Pa2MgIr2 in P4/mbm was studied in DFT-r2SCAN, where its magnesium electric field gradient (Vzz) equals 0.77 ×10²¹ V/m², its (Vxx − Vyy)/Vzz at the Mg site equals 0.00, its unsigned quadrupole coupling constant (QCC) of Mg equals 3.69 MHz and its frequency of the uppermost Mg NQR line equals 1.11 MHz.

Within DFT-r2SCAN, Ca6N3I2Cl in P-3m1 is found to have an average Bader charge of Ca of 1.44 e, an average Bader charge of N of -2.04 e, an average Bader charge of I of -0.82 e and an average Bader charge of Cl of -0.88 e.

Within DFT-r2SCAN, Li2CuBrCl2 in Cmc2_1 is found to have a shortest Cu–Cl distance of 2.33 angstrom, a shortest Li–Cl distance of 2.37 angstrom and a shortest Cu–Br distance of 2.45 angstrom.

Within DFT-r2SCAN, Ba3Zn2Ga4 in C2/m (remark: metallic, and in good metals electrons carry most of the heat) is found to have a Pugh's ductility index (B/G) of 1.77, a P-wave velocity VP of 3.48 km/s, a shear wave velocity of 1.97 km/s, a vm of 2.20 km/s, a Debye temp. of 216 K and a κph,min of 0.45 W/m·K.

Y2Ag3 in I4/mmm was studied in DFT-r2SCAN, where its ε″ (interband, 3 eV) equals 10 and its ε″ (interband, 5 eV) equals 6.6.

YNi4Si in Cmmm was studied in DFT-r2SCAN, where its Y-4d N(EF) per eV per Y atom equals 0.43, its Ni-3d N(EF) per eV per Ni atom equals 0.54 and its Si-3p N(EF) per eV per Si atom equals 0.37.

Within r²SCAN+U, AgFeSi2O6 in C2/c is found to have a net magnetic moment μ of 0.00 μB/atom.

Fe4Co8GaGe3 in R-3m was studied in DFT-r2SCAN, where its formation enthalpy equals -0.23 eV/atom.

V3Co7 in C2/m was studied in DFT-r2SCAN, where its ρ_calc equals 8.57 g/cm³.

Within DFT-r2SCAN, Sc2AgSn4 in I4/mmm is found to have a plasma energy of 5.36 eV, an rms band velocity at the Fermi level of 7.74 ×10⁵ m/s, a product of electrical resistivity ρ and carrier mean free path λ of 14.4 ×10⁻¹⁶ Ω m², a ħω_p,min of 4.60 eV, a maximum plasma frequency of 5.70 eV and a resistivity × MFP along the best axis of 13.4 ×10⁻¹⁶ Ω m².

Within DFT-r2SCAN, V3Mo2Ru in Cmmm is found to have a bulk elastic modulus of 251 GPa.

zircon lutetium orthovanadate was studied in DFT-r2SCAN, where its lutetium electric field gradient (Vzz) equals 13.3 ×10²¹ V/m², its (Vxx − Vyy)/Vzz at the Lu site equals 0.00, its unsigned quadrupole coupling constant (QCC) of Lu equals 1120 MHz, its frequency of the uppermost Lu NQR line equals 240 MHz, its vanadium electric field gradient (Vzz) equals -3.65 ×10²¹ V/m² and its (Vxx − Vyy)/Vzz at the V site equals 0.00.

Within DFT-r2SCAN, Sc6SiAs2Se3 in C2/m is found to have a resistivity–mean free path product along the worst axis of 22.2 ×10⁻¹⁶ Ω m².

ordered CaIn4.5Ga0.5 in P4/mmm was studied in DFT-r2SCAN, where its unscreened Drude plasma frequency ħω_p equals 5.88 eV, its minimum unscreened ħω_p over polarizations equals 4.75 eV, its energy of the lowest plasmon mode equals 11.49 eV, its plasmonic quality factor −ε1/ε2 at 633 nm equals 2.1, its fraction of incident sunlight absorbed by an opaque specimen equals 15 % and its daylight transmission at 10 nm thickness equals 18 %.

Within DFT-r2SCAN, W2FePt in I4/mmm is found to have an average Bader charge of W of 0.51 e, an average Bader charge of Fe of 0.29 e and an average Bader charge of Pt of -1.30 e.

Sc4Ga3 in R-3 was studied in DFT-r2SCAN, where its Sc 3d PDOS per atom integrated over occupied states equals 1.9, its occupied Sc 3d band center relative to the Fermi level equals -1.52 eV, its Ga 4s PDOS per atom integrated over occupied states equals 1.2, its occupied Ga 4s band center relative to the Fermi level equals -6.47 eV, its Ga 4p PDOS per atom integrated over occupied states equals 2.5 and its occupied Ga 4p band center relative to the Fermi level equals -2.13 eV.

Ag4SO4 in I-42m was studied in DFT-r2SCAN, where its CIE L* equals 60, its CIELAB a* (+ red, − green) equals 20, its b* equals 24 and its chroma in the CIE L*a*b* colour space equals 31.

Li4PaS4 in C2/m was studied in r²SCAN shifted to the HSE06 gap, where its long-wavelength refractive index equals 1.95, its electronic part of the relative permittivity (εel) equals 3.81, its refractive index at a wavelength of 589 nm equals 2.01, its birefringence in the long-wavelength limit equals 0.106, its optical anisotropy Δn (589 nm) equals 0.128 and its optical absorption edge at 1 μm⁻¹ (direct transitions only) equals 2.79 eV.

Na4DySc3Te8 in R-3m was studied in r²SCAN+rVV10, where its electron band mass equals 0.67 m_0.

Within DFT-r2SCAN, LiMnAs in P4/nmm is found to have a mn* parallel to the (001) plane of 0.83 m_0 and an electron effective mass along c of 0.62 m_0.

Na2NpO3 in C2/m was studied in r²SCAN+U, where its hull distance equals 0.0 meV per atom and its ρ_calc equals 6.44 g/cm³.

Within DFT-HSE06, Ba4ZrSe6 in R-3c is found to have a computed band gap of 2.30 eV.

neodymium phosphide (NdP) in Fm-3m was studied in DFT-r2SCAN, where its density of states at the Fermi level equals 0.082 per eV per atom.

Within DFT-r2SCAN, Ba10CuZn4W5O30 in C2/m is found to have an effective hole mass parallel to b of 15 m_0 and a mh at 17° to the (001) plane normal of 21 m_0.